Calculated properties

We ran r2SCAN on NiCu2 (space group #164) and found that its a-axis length is 2.497 Å, its lattice constant c is 6.144 Å, its crystal density is 9.300 g/cc and its mean nearest-neighbour distance is 2.490 Å.